Computed values

We ran HSE06 with r2SCAN's spin-orbit shift on a HgI2/MoSSe van der Waals heterostructure and found that its computed band gap of MoSSe is 1.938 eV and its computed band gap of HgI2 is 2.560 eV.
We ran HSE06 with r2SCAN's spin-orbit shift on GaSe on HfSSe and found that its computed band gap of HfSSe is 1.411 eV and its computed band gap of GaSe is 2.983 eV.
We ran HSE06 with r2SCAN's spin-orbit shift on a HfS2/MoTe2 van der Waals heterostructure and found that its computed band gap of MoTe2 is 1.367 eV and its computed band gap of HfS2 is 2.007 eV.
When PtTeSe on SnSe2 is calculated with HSE06 with r2SCAN's spin-orbit shift, the computed band gap of SnSe2 is 1.452 eV and the computed band gap of PtTeSe is 1.131 eV.
We ran HSE06 with r2SCAN's spin-orbit shift on MoTe2 on WSe2 and found that its computed band gap of WSe2 is 1.720 eV and its computed band gap of MoTe2 is 1.367 eV.
When arsenene on In2Se3-oct is calculated with HSE06 with r2SCAN's spin-orbit shift, the computed band gap of In2Se3-oct is 1.504 eV and the computed band gap of arsenene is 2.117 eV.
We ran HSE06 with r2SCAN's spin-orbit shift on MoTeSe on GeSe and found that its computed band gap of GeSe is 1.819 eV and its computed band gap of MoTeSe is 1.592 eV.
We ran HSE06 with r2SCAN's spin-orbit shift on HfSe2 on WTeS and found that its computed band gap of WTeS is 1.649 eV and its computed band gap of HfSe2 is 1.132 eV.
We ran HSE06 with r2SCAN's spin-orbit shift on a PbFI/MoSSe van der Waals heterostructure and found that its computed band gap of MoSSe is 1.938 eV and its computed band gap of PbFI is 2.774 eV.
When a W0.75Mo0.25Te2/ZrS2 van der Waals heterostructure is calculated with HSE06 with r2SCAN's spin-orbit shift (remark: unreliable, as it has next to no gap), the computed band gap of ZrS2 is 1.981 eV and the computed band gap of W0.75Mo0.25Te2 is 1.223 eV.
When a MoSeTe/CdI2 van der Waals heterostructure is calculated with HSE06 with r2SCAN's spin-orbit shift, the computed band gap of CdI2 is 3.116 eV and the computed band gap of MoSeTe is 1.592 eV.
When a W0.75Mo0.25S2/MoSeTe van der Waals heterostructure is calculated with HSE06 with r2SCAN's spin-orbit shift, the computed band gap of MoSeTe is 1.592 eV and the computed band gap of W0.75Mo0.25S2 is 2.048 eV.
We ran HSE06 with r2SCAN's spin-orbit shift on a PtSeS/BiOBr van der Waals heterostructure and found that its computed band gap of BiOBr is 3.083 eV and its computed band gap of PtSeS is 2.111 eV.
When WTe2 on Mo0.75W0.25Se2 is calculated with HSE06 with r2SCAN's spin-orbit shift, the computed band gap of Mo0.75W0.25Se2 is 1.776 eV and the computed band gap of WTe2 is 1.139 eV.
When a MgAl2S4/ZrSe3 van der Waals heterostructure is calculated with HSE06 with r2SCAN's spin-orbit shift, the computed band gap of ZrSe3 is 1.222 eV and the computed band gap of MgAl2S4 is 3.018 eV.
We ran HSE06 with r2SCAN's spin-orbit shift on a WSeS/ZrSe3 van der Waals heterostructure and found that its computed band gap of ZrSe3 is 1.222 eV and its computed band gap of WSeS is 1.904 eV.